reconstructed clean β-Si3N4(0001) surface after replacement of 2.0 N atoms per nm² with 3 Cl each, reaction N(surface) + 3 HCl(g) → 3 Cl(surface) + NH3(g), 1.50 nm² surface cell
functional: (RPA+rSE)@PBEsol//r2SCAN+rVV10
remark: not checked against measurements; a rebuilt layer, which a real surface needn't reach; its edge-sharing tetrahedra may be unusually reactive
integral reaction energy at this coverage, averaged from zero coverage: -7.14 eV

initially clean bixbyite Y2O3(111) with 6.2 O atoms per nm² each replaced by 2 Cl, reaction O(surface) + 2 HCl(g) → 2 Cl(surface) + H2O(g), 1.94 nm² surface cell
functional: RPBE//r2SCAN+rVV10
remark: not checked against measurements; a rebuilt layer, which a real surface needn't reach
integral reaction energy at this coverage, averaged from zero coverage: -1.46 eV
average reaction energy from 4.6 per nm² to this coverage: -0.76 eV

GaN(0001) surface precovered with 3/4 ML OH and 1/4 ML H2O atop Ga, with 1.0 HCl per nm² then adsorbed, reaction HCl(g) → HCl(surface, split or whole), 1.05 nm² surface cell
functional: RPBE//r2SCAN+rVV10
remark: not checked against measurements; the polar slab has an unscreened field; the starting surface has a lower form
integral reaction energy at this coverage, averaged from zero coverage: -0.76 eV

(0001) surface of 4H-polytype SiC after Cl displaces 6.1 OH per nm² from an adlayer of one OH on each top Si, reaction OH(surface) + HCl(g) → Cl(surface) + H2O(g), 0.98 nm² surface cell
functional: r2SCAN+rVV10
remark: this method missed its lab check on metals; on the hexagonally stacked one of this polytype's two terraces; the starting surface has a lower form
integral reaction energy at this coverage, averaged from zero coverage: 0.48 eV
average reaction energy from 3.1 per nm² to this coverage: 0.54 eV

initially bare anatase TiO2(101), after replacing 5.2 O per nm² by S, reaction O(surface) + 1/2 S2(g) → S(surface) + 1/2 O2(g), 1.16 nm² surface cell
functional: rev-vdW-DF2//r2SCAN+rVV10
remark: not checked against measurements
integral reaction energy at this coverage, averaged from zero coverage: 1.89 eV

initially bare Si(111), with adatoms and rest atoms (2×2), after adsorbing 7.8 H per nm², reaction 1/2 H2(g) → H(surface), 1.53 nm² cell
functional: r2SCAN+rVV10
remark: this method missed its lab check on metals; a rebuilt layer, which a real surface needn't reach
integral reaction energy at this coverage, averaged from zero coverage: -0.94 eV
average reaction energy from 5.2 per nm² to this coverage: -0.93 eV

siloxane-bridged α-quartz SiO2(0001) with 4.9 HF/nm² adsorbed on the bare surface, reaction HF(g) → HF(surface, split or whole), 1.44 nm² surface cell
functional: r2SCAN+rVV10
remark: not checked against measurements; a rebuilt layer, which a real surface needn't reach
integral reaction energy at this coverage, averaged from zero coverage: -1.41 eV
average reaction energy from 3.5 per nm² to this coverage: -1.67 eV

initially bare monoclinic ZrO2(-111), after replacing 1.5 O per nm² by 2 F each, reaction O(surface) + F2(g) → 2 F(surface) + 1/2 O2(g), 1.33 nm² cell
functional: r2SCAN+rVV10
remark: not checked against measurements
integral reaction energy at this coverage, averaged from zero coverage: -5.74 eV

bare Ru(10-10) following oxygen adsorption, 4.4 × 10¹⁴ cm⁻² O added, reaction H2O(g) → O(surface) + H2(g), 0.92 nm² surface cell
functional: rev-vdW-DF2//r2SCAN+rVV10
remark: r2SCAN+rVV10 missed its lab check; r2SCAN+rVV10's magnetism here may be an artefact
integral reaction energy at this coverage, averaged from zero coverage: -0.50 eV

bare Al(111) following sulfur adsorption, 3.6 × 10¹⁴ cm⁻² S added, reaction S(g) → S(surface), 0.83 nm² surface cell
functional: rev-vdW-DF2//r2SCAN+rVV10
remark: r2SCAN+rVV10 missed its lab check
integral reaction energy at this coverage, averaged from zero coverage: -5.06 eV

hydroxylated (0001) surface of α-Al2O3 (15.3 bridging OH per nm²) after OH-to-Br exchange of 10.2 per nm², reaction OH(surface) + HBr(g) → Br(surface) + H2O(g), 1.37 nm² surface cell
functional: HSE06//r2SCAN+rVV10
remark: not checked against measurements; a rebuilt layer, which a real surface needn't reach
integral reaction energy at this coverage, averaged from zero coverage: 0.44 eV
average reaction energy from 5.1 per nm² to this coverage: 0.52 eV

bare Mo(110) following nitrogen adsorption, 1.2 × 10¹⁴ cm⁻² N added, reaction 1/2 N2(g) → N(surface), 0.84 nm² surface cell
functional: r2SCAN+rVV10
remark: this method missed its lab check
integral reaction energy at this coverage, averaged from zero coverage: -1.88 eV

AlN (10-10) surface, bare before adsorption, with 8.6 × 10¹⁴ H atoms/cm² adsorbed, reaction H(g) → H(surface), 0.93 nm² surface cell
functional: rev-vdW-DF2//r2SCAN+rVV10
remark: not checked against measurements
integral reaction energy at this coverage, averaged from zero coverage: -3.25 eV

bare Cu(100) following hydrogen adsorption, 1.0 × 10¹⁴ cm⁻² H added, reaction 1/2 H2(g) → H(surface), 1.01 nm² surface cell
functional: r2SCAN+rVV10
remark: this method missed its lab check
integral reaction energy at this coverage, averaged from zero coverage: -0.29 eV

initially bare TiN(100), after adsorbing 22.4 O per nm², reaction 1/2 O2(g) → O(surface), 0.71 nm² cell
functional: rev-vdW-DF2//r2SCAN+rVV10
remark: not checked against measurements; a rebuilt layer, which a real surface needn't reach; the slab may be too thin
integral reaction energy at this coverage, averaged from zero coverage: -2.87 eV
average reaction energy from 16.8 per nm² to this coverage: -2.21 eV

single-layer MoS2 sheet with 8.6 sulfur atoms removed per square nanometer and 2 O put in place of each, reaction S(surface) + 2 H2O(g) → 2 O(surface) + H2S(g) + H2(g), 1.40 nm² surface cell
functional: r2SCAN+rVV10
remark: not checked against measurements; a rebuilt layer, which a real surface needn't reach
integral reaction energy at this coverage, averaged from zero coverage: 2.42 eV
average reaction energy from 5.7 per nm² to this coverage: 2.29 eV

surface formed by adsorbing H atoms on bare bixbyite In2O3(111) at an areal density of 2.3 nm⁻², reaction H(g) → H(surface), 1.78 nm² surface cell
functional: HSE06//r2SCAN+rVV10
remark: not checked against measurements; electrons probably enter the slab's conduction band, so it's sensitive to the cell and method; its electronic state is in doubt
integral reaction energy at this coverage, averaged from zero coverage: -2.81 eV

bare W(110) following hydrogen adsorption, 10.6 × 10¹⁴ cm⁻² H added, reaction H(g) → H(surface), 0.85 nm² surface cell
functional: rev-vdW-DF2//r2SCAN+rVV10
remark: r2SCAN+rVV10 missed its lab check
integral reaction energy at this coverage, averaged from zero coverage: -3.15 eV

initially bare Si0.5Ge0.5(100), with buckled dimers (p(2×2)), after adsorbing 8.2 Br per nm², reaction HBr(g) → Br(surface) + 1/2 H2(g), 1.23 nm² surface cell
functional: r2SCAN+rVV10
remark: this method missed its lab check on metals; a rebuilt layer, which a real surface needn't reach; one random arrangement of the alloy
integral reaction energy at this coverage, averaged from zero coverage: -1.38 eV

diamond (100) surface, initially bare with (2×1) symmetric dimers, with 23.7 × 10¹⁴ O atoms/cm² adsorbed, reaction 1/2 O2(g) → O(surface), 1.01 nm² surface cell
functional: RPBE//r2SCAN+rVV10
remark: r2SCAN+rVV10 missed its lab check on metals; a rebuilt layer, which a real surface needn't reach; r2SCAN+rVV10's magnetism here may be an artefact
integral reaction energy at this coverage, averaged from zero coverage: -2.11 eV
average reaction energy from 15.8 per nm² to this coverage: -1.26 eV

bare m-HfO2(001) in a rearranged geometry after 1:2 exchange of oxygen for bromine at 0.9 O sites/nm², reaction O(surface) + 2 HBr(g) → 2 Br(surface) + H2O(g), 1.05 nm² surface cell
functional: rev-vdW-DF2//r2SCAN+rVV10
remark: not checked against measurements
integral reaction energy at this coverage, averaged from zero coverage: -2.74 eV

wurtzite ZnO(10-10) (initially clean) at a coverage of 6.0 HBr/nm², reaction HBr(g) → HBr(surface, split or whole), 1.34 nm² surface cell
functional: HSE06//r2SCAN+rVV10
remark: not checked against measurements; a rebuilt layer, which a real surface needn't reach
integral reaction energy at this coverage, averaged from zero coverage: -1.93 eV
average reaction energy from 4.5 per nm² to this coverage: -1.06 eV

bare Ni(111) following chlorine adsorption, 9.6 × 10¹⁴ cm⁻² Cl added, reaction Cl(g) → Cl(surface), 0.62 nm² surface cell
functional: rev-vdW-DF2//r2SCAN+rVV10
remark: r2SCAN+rVV10 missed its lab check
integral reaction energy at this coverage, averaged from zero coverage: -3.06 eV

initially bare Ge(100), with buckled dimers (p(2×2)), after adsorbing 3.1 O per nm², reaction 1/2 O2(g) → O(surface), 1.28 nm² cell
functional: r2SCAN+rVV10
remark: this method missed its lab check on metals; a rebuilt layer, which a real surface needn't reach
integral reaction energy at this coverage, averaged from zero coverage: -2.64 eV
average reaction energy from 1.6 per nm² to this coverage: -2.69 eV

rearranged form of bare C54-TiSi2(001), after adsorbing 7.7 Cl per nm², reaction Cl(g) → Cl(surface), 1.57 nm² surface cell
functional: r2SCAN+rVV10
remark: not checked against measurements; a rebuilt layer, which a real surface needn't reach
integral reaction energy at this coverage, averaged from zero coverage: -3.76 eV

initially bare a-InGaZnO4 after replacement of 3.4 O/nm² with F (2 F per O replaced), reaction O(surface) + F2(g) → 2 F(surface) + 1/2 O2(g), 1.16 nm² surface cell
functional: r2SCAN+rVV10
remark: not checked against measurements; a rebuilt layer, which a real surface needn't reach; one patch of a glass that a learned potential made
integral reaction energy at this coverage, averaged from zero coverage: -5.20 eV

initially bare InP(110), after adsorbing 0.7 HBr per nm², reaction HBr(g) → HBr(surface, split or whole), 1.47 nm² cell
functional: (RPA+rSE)@PBEsol//r2SCAN+rVV10
remark: r2SCAN+rVV10 missed its lab check on metals
integral reaction energy at this coverage, averaged from zero coverage: -1.67 eV

bare Ag(111) following iodine adsorption, 4.6 × 10¹⁴ cm⁻² I added, reaction 1/2 I2(g) → I(surface), 0.86 nm² surface cell
functional: rev-vdW-DF2//r2SCAN+rVV10
remark: r2SCAN+rVV10 missed its lab check
integral reaction energy at this coverage, averaged from zero coverage: -1.56 eV
average reaction energy from 3.5 per nm² to this coverage: -1.59 eV

RuAl (110) surface, bare before adsorption, with 12.0 × 10¹⁴ Cl atoms/cm² adsorbed, reaction HCl(g) → Cl(surface) + 1/2 H2(g), 1.00 nm² surface cell
functional: rev-vdW-DF2//r2SCAN+rVV10
remark: r2SCAN+rVV10 missed its lab check; a rebuilt layer, which a real surface needn't reach; r2SCAN+rVV10's magnetism here may be an artefact
integral reaction energy at this coverage, averaged from zero coverage: -1.04 eV

NiAl (110) surface, bare before adsorption, with 8.7 × 10¹⁴ H atoms/cm² adsorbed, reaction H(g) → H(surface), 0.92 nm² surface cell
functional: RPBE//r2SCAN+rVV10
remark: r2SCAN+rVV10 missed its lab check
integral reaction energy at this coverage, averaged from zero coverage: -2.40 eV